{"formula": "the reaction CCH2CH2CCCHCHC* → CCHCH2CCCHCHC* + H* on Ru(0001)", "xc": "r2SCAN+rVV10//rev-vdW-DF2", "remark": "not checked against measurements", "ΔE_r (each adsorbed species calculated separately) [eV]": -0.20}
{"formula": "the reaction SiH2F2* → SiHF2* + H* on Mo(111)", "xc": "optB88-vdW//rev-vdW-DF2", "remark": "not checked against measurements", "ΔE_r (each adsorbed species calculated separately) [eV]": -1.07}
{"formula": "a-Al₂O₃ slab with 7.2 surface OH per nm²", "case": "reaction O-H* + IMe → O* and (IMe·H)* (IMe = 1,3-dimethylimidazol-2-ylidene), 1.11 nm² cell", "xc": "rev-vdW-DF2//r2SCAN+rVV10", "remark": "not checked against measurements; one patch of a glass that a learned potential made; the slab has a lower form", "ΔE_r for forming the adsorbed products from the non-interacting reactants [eV]": -1.72}
{"formula": "CH₃C(O)NCH₂* + O* → CH₃C(O)NCH* + OH* step on the (111) surface of Cu", "xc": "optB88-vdW//rev-vdW-DF2", "remark": "not checked against measurements", "ΔE_r (each adsorbed species calculated separately) [eV]": 0.25}
{"formula": "GaN(10-10), with one NH2 on each top Ga and one H on each top N", "case": "reaction N-H* + N-GaMe2* → (N)2GaMe* + CH4 (later ligand exchange; following N-H* + GaMe3 → N-GaMe2* + CH4; the grafted Ga is bonded to one N and one NH2 of the surface), 0.99 nm² cell", "xc": "rev-vdW-DF2//r2SCAN+rVV10", "remark": "not checked against measurements; other bonds change too", "ΔE to the non-interacting products (reaction energy) [eV]": 0.57, "reaction energy to the adsorbed products, before desorption [eV]": 0.44, "energy cost of desorbing the gaseous product from the surface [eV]": 0.13}
{"formula": "H/Si(001)-(2×1), H-covered everywhere but the reaction site", "case": "reaction Ga(CH3)3(g) → Ga(CH3)2* + CH3* (dissociative adsorption) at the two atoms of one dimer (bare Si and bare Si), 2.36 nm² cell", "xc": "RPBE//r2SCAN+rVV10", "remark": "not checked against measurements", "reaction energy with the separated reactants as the zero of energy, to the product [eV]": -2.05}
{"formula": "MoCl₄* + H* → MoCl₃* + HCl* on Si-terminated tetragonal MoSi₂(112)", "xc": "r2SCAN+rVV10//rev-vdW-DF2", "remark": "this method puts whole depositions too far uphill", "ΔE_r (each adsorbed species calculated separately) [eV]": -0.23}
{"formula": "bond scission of adsorbed CH₃OH that gives CH₂OH* and H* on tungsten (110)", "xc": "r2SCAN+rVV10//rev-vdW-DF2", "remark": "not checked against measurements", "ΔE_r (each adsorbed species calculated separately) [eV]": -0.80}
{"formula": "the reaction CHNH* → CH* + NH* on Si/Ti-terminated C54-TiSi2(131) (axes a < b < c)", "xc": "optB88-vdW//rev-vdW-DF2", "remark": "not checked against measurements", "ΔE_r (each adsorbed species calculated separately) [eV]": -1.12}
{"formula": "reaction Rh(hfac)(CO)2* + H* → Rh(CO)2* + Hhfac* on Rh(111)", "case": "Hhfac: hexafluoroacetylacetone (enol), hfac: hexafluoroacetylacetonate", "xc": "rev-vdW-DF2", "remark": "this method puts whole depositions too far uphill", "ΔE_r (each adsorbed species calculated separately) [eV]": 0.20}
{"formula": "reaction C2* → 2 C* on Si-terminated PtSi(011) (axes b < a < c)", "xc": "r2SCAN+rVV10//rev-vdW-DF2", "remark": "not checked against measurements", "ΔE_r (each adsorbed species calculated separately) [eV]": 1.69}
{"formula": "the reaction SiH2Cl* → SiHCl* + H* on Si-terminated NbSi2(10-12)", "xc": "r2SCAN+rVV10//rev-vdW-DF2", "remark": "not checked against measurements", "ΔE_r (each adsorbed species calculated separately) [eV]": -0.41}
{"formula": "bond scission of adsorbed CH₃OH that gives CH₂OH* and H* on iridium (111)", "xc": "optB88-vdW//rev-vdW-DF2", "remark": "not checked against measurements", "ΔE_r (each adsorbed species calculated separately) [eV]": -0.16}
{"formula": "Al(CH₂CHCH₂)Cl₂(ads) → Al(CH₂CHCH₂)Cl(ads) + Cl(ads) on NiAl(110) with mixed Al/Ni termination", "xc": "rev-vdW-DF2", "remark": "this method puts whole depositions too far uphill", "ΔE_r (each adsorbed species calculated separately) [eV]": 0.33}
{"formula": "surface step RhF₆* + AlCl₂* → RhF₅* + AlCl₂F* on the Al/Rh-terminated (110) face of RhAl", "xc": "optB88-vdW//rev-vdW-DF2", "remark": "this method puts whole depositions too far uphill", "ΔE_r (each adsorbed species calculated separately) [eV]": -4.08}
{"formula": "amorphous Si2N2O with 1.7 NH2, 3.4 OH and 3.4 NH per nm²", "case": "reaction N-H* + MoF6 → N-MoF5* + HF, 1.18 nm² cell", "xc": "optB88-vdW//r2SCAN+rVV10", "remark": "not checked against measurements; its edge-sharing tetrahedra may be unusually reactive; one patch of a glass that a learned potential made; other bonds change too; the slab has a lower form", "ΔE_r for non-interacting reactants going to non-interacting products [eV]": -0.03}
{"formula": "amorphous SiO2 with 4.1 OH per nm²", "case": "reaction [C5H13O2Si]* + Ru(chd)(CO)3 → [C5H13O2Si]Ru(chd)(CO)2* + CO (Ru(chd)(CO)3 = tricarbonyl(1,3-cyclohexadiene)ruthenium) at a full inhibitor layer of trimethoxy(propyl)silane (bound by Si(nPr)(OMe)3 + H* → SiC5H13O2* + CH4O; 2.8 per nm²), 1.45 nm² cell", "xc": "ωB97M-V//r2SCAN+rVV10", "remark": "not checked against measurements; one patch of a glass that a learned potential made; the slab has a lower form", "ΔE_r for forming the adsorbed products from the non-interacting reactants [eV]": 0.73, "ΔE_r for non-interacting reactants going to non-interacting products [eV]": 0.87}
{"formula": "amorphous SiOCN with 11 at.% H (Si₄₀O₄₀N₁₈C₁₀H₁₄ model)", "case": "reaction Si-C + HF → Si-F + H-C of one molecule with one Si-C bond, lowest found in a search over such bonds", "xc": "rev-vdW-DF2 on r2SCAN+rVV10 geometries", "remark": "the same calculation in r2SCAN+rVV10 missed its lab check on reaction energies; the glass is a bond-switching model", "product-state energy with the free molecule plus empty glass as the zero of energy (negative = more stable) [eV]": -2.94}
{"formula": "β-Si₃N₄(0001) with surface densities of 6.0 NH₂/nm² and 6.0 NH/nm²", "case": "etch step (*N)2SiF2 + H2O(g) → (*N)SiF2(OH) + *NH (H2O breaking the Si-N back bond; once the site has reacted with 1 HF; the site also has a dative bond to *NH2), 1.50 nm² cell", "xc": "rev-vdW-DF2//r2SCAN+rVV10", "remark": "not checked against measurements; other bonds change too", "lowest reaction energy found among the sites, separated reactants to product [eV]": -1.16}
{"formula": "the reaction CoH(PF3)* → Co(PF3)* + H* on Si-terminated CoSi2(111)", "xc": "RPBE//rev-vdW-DF2", "remark": "this method puts whole depositions too far uphill", "ΔE_r (each adsorbed species calculated separately) [eV]": -0.24}
{"formula": "Al(CH₂CHCH₂)Cl(ads) → Al(CH₂CHCH₂)(ads) + Cl(ads) on CoAl(110) with mixed Al/Co termination", "xc": "r2SCAN+rVV10//rev-vdW-DF2", "remark": "this method puts whole depositions too far uphill; the slab's lower magnetic state isn't used", "ΔE_r (each adsorbed species calculated separately) [eV]": -0.01}
{"formula": "ligand dissociation AlH₂(N(CH₃)₃)* → AlH₂* + N(CH₃)₃* on the Al/Sc-terminated (111) facet of Al₃Sc", "xc": "optB88-vdW//rev-vdW-DF2", "remark": "this method puts whole depositions too far uphill", "ΔE_r (each adsorbed species calculated separately) [eV]": 0.04}
{"formula": "the reaction CH3CHCH* → CH3CCH* + H* on Al-terminated γ-TiAl(110)", "xc": "rev-vdW-DF2", "remark": "not checked against measurements", "ΔE_r (each adsorbed species calculated separately) [eV]": -0.63}
{"formula": "unpassivated clean InP(110) surface", "case": "reaction As (adatom) + P (top layer) → As (top layer) + P (adatom) (an adatom's exchange into the top layer), 1.47 nm² cell", "xc": "HSE06-D3(BJ)//r2SCAN+rVV10", "remark": "not checked against measurements", "Δ_rE [eV]": 0.33, "reaction energy to the product at the most stable site found [eV]": -0.02}